Calculated properties

Calculations on Sc2Pt3Zn (Cmmm) with DFT-r2SCAN yield a volume of 16 Å³/atom.
Calculations on MoClF2 (Cc) with r2SCAN+U yield a volume of 17 Å³/atom.